First-principles data

With r2SCAN, we obtain for La2ScZrN4 (Pmma) a net magnetization of 0.00 Bohr magnetons per atom.
Calculations on epsilon-ZrH₂ (I4/mmm) with r2SCAN yield a net magnetization of 0.00 Bohr magnetons per atom.